Computed values

Calculations on I4$_{1}$22 CdAs$_{2}$ (110) deposited on P4$_{2}$/mnm MgF$_{2}$ (101) with r²SCAN+rVV10 yield a work of separation of 0.382 J/m², a shortest distance across of 2.38 Å and an interface dipole of 0.481 eV.
Calculations on Fm-3m TiC (100) deposited on Im-3m Li (100) with r²SCAN+rVV10 yield a work of separation of 1.68 J/m², a shortest distance across of 2.03 Å and a contact potential of 1.57 eV.
Calculations on Fm-3m ZrC (100) deposited on Fm-3m CaO (100), lattice match 2 with r²SCAN+rVV10 (remark: this method failed a lab check: work of separation) yield a work of separation of 0.597 J/m².
With r²SCAN+rVV10, we obtain for Im-3m Na (110) deposited on Fm-3m Ar (110) (remark: this method failed a lab check: work of separation) a work of separation of 0.0516 J/m².
With r²SCAN+rVV10, we obtain for Os(0001) on N-ended TaN(10−12) (tungsten carbide structure) a work of separation of 3.08 J/m², a work of adhesion (at most twice the metal's surface energy) of 3.08 J/m², a contact angle of 98.9 degrees and a spacing of 1.66 Å.
Calculations on Fm-3m BaO (100) deposited on Fm-3m CaF$_{2}$ (111) with r²SCAN+rVV10 yield a work of separation of 0.334 J/m², a shortest distance across of 2.31 Å and an interface dipole of -0.856 eV.
Calculations on NaTaO$_{3}$ (120) with a Cr (110) overlayer with r²SCAN+rVV10 (remark: this method failed a lab check: a work of adhesion's change between two substrates) yield a work of separation of 1.71 J/m², a work of adhesion (at most twice the metal's surface energy) of 1.71 J/m² and a contact angle of 117 degrees.
Calculations on Fm-3m RbI (110) deposited on P6$_{3}$/mmc K$_{3}$As (0001) with r²SCAN+rVV10 yield a work of separation of 0.265 J/m², a shortest distance across of 3.48 Å and an interface dipole of 0.162 eV.
With r²SCAN+rVV10, we obtain for R-3c Al$_{2}$O$_{3}$ (0001) deposited on P2$_{1}$ Te$_{2}$O$_{5}$ (10-1) a work of separation of 1.36 J/m², a shortest distance across of 1.80 Å and an interface dipole of -0.678 eV.
Calculations on Fm-3m NaBr (100) deposited on Fd-3m ZnRh$_{2}$O$_{4}$ (100) with r²SCAN+rVV10 yield a work of separation of 1.02 J/m², a shortest distance across of 2.22 Å and an interface dipole of -1.09 eV.
Calculations on Fm-3m CdF$_{2}$ (111) deposited on Fm-3m Na$_{2}$Te (111) with r²SCAN+rVV10 yield a work of separation of 0.436 J/m², a shortest distance across of 2.20 Å and an interface dipole of 0.885 eV.
Calculations on Fm-3m KF (100) deposited on F-43m SiGe (110), lattice match 2 with r²SCAN+rVV10 yield a work of separation of 0.167 J/m², a shortest distance across of 3.35 Å and an interface dipole of -0.370 eV.
Calculations on Fm-3m LiF(100) on Cmce Bi2TeO6(010) with r²SCAN+rVV10 yield a work of separation of 0.641 J/m², a shortest distance across of 1.96 Å and an interface dipole of -0.879 eV.
Calculations on P-3m1 HfS2(0001) on P-3m1 HfSe2(0001) with r²SCAN+rVV10 yield a work of separation of 0.304 J/m², a shortest distance across of 3.74 Å and an interface dipole of -0.0107 eV.
Calculations on I4/mmm Hf$_{3}$Te$_{2}$ (001) deposited on R-3c Al$_{2}$O$_{3}$ (11-23) with r²SCAN+rVV10 (remark: this method failed a lab check: work of separation) yield a work of separation of 0.599 J/m².
Calculations on Fm-3m Pt(110) on F-43m InSb(110) with r²SCAN+rVV10 (remark: this method failed a lab check: work of separation) yield a work of separation of 2.77 J/m².